DFT results

clean Si(001)-(2×1) whose top two atomic layers are Ge, reaction SiH3CH3(g) → SiH2CH3* + H* (dissociative adsorption) at the two atoms of one dimer (bare Ge and bare Ge), A = 2.36 nm² per surface cell by r2SCAN+rVV10 -> TS distance between the Si and Ge atoms that become bonded 2.72 Å, TS distance between the H and Ge atoms that become bonded 1.64 Å, TS bond length of the Si–H bond that is cleaved 1.84 Å, lower bound on the magnitude of the imaginary frequency at the transition state 301 cm^-1